Calculated properties

| formula | symmetry | case | theory | remark | result |
|---|---|---|---|---|---|
| SbOBr | No. 129 | - | PET-OMAD-S+D3(BJ) (machine-learned potential) | doubtful: it relaxed to a cell whose proportions differ from the given one's by over 8% | volume 18.5 Å³/atom |
| cubic perovskite SrTaO₃ | - | +1.5% equibiaxial strain in (110) | r²SCAN | - | density of states within about 0.2 eV of the Fermi level 0.234 states/eV per atom; energy relative to the unstrained cell 5.268 meV/atom; mean in-plane stress, positive in tension 4.318 GPa |
| In5AlP4As2 | P3m1 | +3% biaxial strain in the (11-20) plane | GFN1-xTB (tight binding) | - | energy relative to the unstrained cell 14.77 meV/atom; mean in-plane stress, positive in tension 3.052 GPa |
| K5AgAs2 | R-3m | on the lattice of Rb5AgAs2 | HSE | - | mean electron effective mass 0.17 m_e |
| C16H22Br6F2N2Sn | P-1 | - | r2SCAN+D3(BJ) | - | formation energy -0.38 eV/atom |
| Sc₈AsP₅Te₂ | No. 71 | - | HSEsol | - | density of states within about 0.4 eV of the Fermi level 0.218 states/eV per atom |
| Ba3Au2Zn2P4 | P-3m1 | at 2 GPa | r²SCAN | - | change in volume -2.871 % |
| Ca2Bi2S7 | Imma | - | r²SCAN | - | density 4.321 g/cm³; mean distance to the nearest neighbour 2.614 Å; lattice constant a 10.38 Å; lattice constant b 10.67 Å; lattice constant c 10.03 Å; mean distance from the Ca site to its 8 nearest neighbours 2.975 Å |